Computed values

We ran r2SCAN on r2SCAN+rVV10 geometries on a surface Ti atom (bonded to 6 O; 1.4 Å below the adsorbate-free surface's top heavy atom; one of 2 alike) beside intact adsorbed HfF4 on hydroxylated anatase TiO2(001), with 4.7 terminal OH per nm² (coverage 0.78 per nm²) (remark: the real surface's full reconstruction is left out) and found that its Bader charge of Ti (ground state) is 2.34 e, its Bader charge of Ti (with the core hole, counting its charge) is 2.14 e and its range of the initial-state Ti 2p3/2 shifts over the like atoms (highest less lowest) is 0.18 eV.